Calculated properties

Within PBE, WSiC2 in P-4m2 (remark: doubtful: the cell and its end members may not have kept one structure) is found to have an excess enthalpy over a mechanical mixture of F-43m SiC and F-43m WC of 320.9 meV atom⁻¹.